{"compound": "ordered Hf0.25Zr0.25Ti1.5Mn", "space_group": "I4/mmm", "method": "DFT (LDA)", "remark": "doubtful: it includes the strain energy of another functional's geometry", "formation energy referenced to the P4/mmm phases of ZrTi3Mn2 and HfTi3Mn2 [meV/atom]": -0.207}